| Crystal | Symmetry | Theory | Result |
|---|---|---|---|
| MnRhCuGa | F-43m | DFT-r2SCAN | number of electrons in occupied 3d states per Mn atom 5.5; centre of gravity of the occupied Mn 3d states with respect to the Fermi energy -3.09 eV; number of electrons in occupied 4d states per Rh atom 8.5; centre of gravity of the occupied Rh 4d states with respect to the Fermi energy -2.84 eV; number of electrons in occupied 3d states per Cu atom 9.7; centre of gravity of the occupied Cu 3d states with respect to the Fermi energy -3.43 eV |
| C13H14N2O3 | P-1 | r²SCAN+rVV10 | valence-band separation E_v1 − E_v2 0.01 eV |
| CuFeMn₂N | P4/mmm, tetragonal | DFT-r2SCAN | saturation magnetic polarisation J_s 1.93 T; electron spin polarisation at ε_F -43 % |
| MoZn7 | Fm-3m | DFT-r2SCAN | imaginary part of the interband dielectric function at 3 eV 27; imaginary part of the interband dielectric function at 5 eV 7.8 |
| Au₈Pt₂Pd | C2/m, monoclinic | DFT-r2SCAN | mean Bader charge on palladium atoms 0.09 e; mean Bader charge on platinum atoms -0.08 e; mean Bader charge on gold atoms 0.01 e |
| CuZnIn2 | Amm2 | DFT-r2SCAN | number of electrons in occupied 3d states per Cu atom 9.7; centre of gravity of the occupied Cu 3d states with respect to the Fermi energy -3.35 eV; number of electrons in occupied 3d states per Zn atom 9.9; centre of gravity of the occupied Zn 3d states with respect to the Fermi energy -7.87 eV; number of electrons in occupied 5s states per In atom 1.4; centre of gravity of the occupied In 5s states with respect to the Fermi energy -5.14 eV |
| C₁₆H₈I₂N₂O₂ | P2₁/c, monoclinic | r²SCAN+rVV10 | number of electrons in occupied 2p states per C atom 2.5; occupied C 2p band center relative to the valence band maximum -5.60 eV; number of electrons in occupied 1s states per H atom 0.6; occupied H 1s band center relative to the valence band maximum -6.99 eV; number of electrons in occupied 2p states per O atom 4.6; occupied O 2p band center relative to the valence band maximum -4.22 eV |
| Cr₆CaGe₆ | Amm2, orthorhombic | DFT-r2SCAN | bulk modulus K 85 GPa |
| ThCe₂Rb₃S₆ | C2/m, monoclinic | r²SCAN+rVV10 | ρλ along the worst axis 259 ×10⁻¹⁶ Ω m² |
| GdSiI | P3̄m1, trigonal | r²SCAN+rVV10 | average QTAIM atomic volume of Gd 18.2 Å3; average QTAIM atomic volume of Si 21.0 Å3; average QTAIM atomic volume of I 44.0 Å3 |
| NpNa₂Br₆ | P4₂/mnm, tetragonal | r²SCAN+rVV10 shifted to the HSE06 gap | RI (long-wavelength limit) 1.79; optical dielectric constant 3.21; index of refraction n for 589 nm light 1.84; Δn (long-wavelength limit) 0.030; birefringence at 589 nm 0.037; ν_d 20 |
| Ra₂CmRuO₆ | Fm3̄m, cubic | DFT-r2SCAN | calculated band-gap energy 0.5 eV |
| ZnPdMg | Imma, orthorhombic | DFT-r2SCAN | ε_1 at 633 nm -8.3; absorptive part ε_2 of the complex permittivity for 633 nm light 12 |
| C₁₁H₁₉Cl₂FeN₂PS | P1̄, triclinic | r²SCAN+rVV10 | ΔE to next VB (same spin) 0.00 eV; separation of the valence-band edges of the two spin channels 1.42 eV |
| FeHgCl₂ | C2/m, monoclinic | r²SCAN+U+rVV10 | average spin moment m_s per Fe site including the moments it induces 4 Bohr magnetons |
| Sn₄BiTe₇ | P3̄m1, trigonal | r²SCAN+rVV10 | mean Bader charge on bismuth atoms 0.73 e; mean Bader charge on tin atoms 0.70 e; mean Bader charge on tellurium atoms -0.51 e |
| Hf4N3 | C2/m | DFT-r2SCAN | abs. cross section per particle volume (small sphere in water, 400–700 nm) 19 μm²/μm³; abs. cross section per particle volume (small sphere in water, 700–1350 nm) 6.9 μm²/μm³ |
| Mn₂TiB₄ | Immm, orthorhombic | DFT-r2SCAN | Ti 3d partial density of states at the Fermi level per eV per Ti atom 0.47; Mn 3d partial density of states at the Fermi level per eV per Mn atom 0.52; B 2p partial density of states at the Fermi level per eV per B atom 0.071 |
| IrLaSb | P6̄2m, hexagonal | DFT-r2SCAN | L* 74; color coordinate a* -2; colour coordinate b* -3; chroma (C*_ab) 3 |
| TiSb₃S₈ | R3̄m, rhombohedral | r²SCAN+rVV10 | magnitude of the Sb quadrupole coupling constant 31.0 MHz; max. NQR freq. (Sb) 8.76 MHz |
| C10H6Cd2O10 | C2/c | r²SCAN+rVV10 | electron effective mass at 21° from [101̄] 1.9 m_e; electron effective mass at 21° from [101] 6.8 m_e; electron effective mass along b 7.3 m_e |
| Al₃CoHf | Pnma, orthorhombic | DFT-r2SCAN | ε_1 at 633 nm 3.3; absorptive part ε_2 of the complex permittivity for 633 nm light 18 |
| K₃P | P6₃/mmc, hexagonal | r²SCAN+rVV10 | nearest-neighbour K–P distance 3.25 Å |
| CdCaSrO₂Cl₂ | Cm, monoclinic | r²SCAN shifted to the HSE06 gap | threshold energy for direct absorption of 1 per micrometer 5.05 eV; calculated optical absorption onset relative to E_g 0.31 eV; threshold energy for direct absorption of 10 per micrometer 5.78 eV; α at 589 nm (direct transitions only) 0.00 per μm; ideal solar cell efficiency for a 0.5 μm thick absorber with direct absorption only 0.0 % |